| Compound | Symmetry | Case | Theory | Remark | Result |
|---|---|---|---|---|---|
| GeSb$_2$Te$_4$ (GST124) | R3m | substitutional Ru on the Ge site, sublattice concentration 1/4 | B1WC | doubtful | calculated widest band gap in the vicinity of the Fermi level 0.237 eV; calculated electronic gap between occupied and empty levels 0.237 eV |
| As1 Mn1 Se1 | - | (001) thin film, thickness ≈ 8 Å, indices referred to the ordered cell | PBEsol+DMFT | - | largest long-lived d-shell local moment in the paramagnetic state 2.818 μB; maximum instantaneous local moment of a d shell 3.135 μB |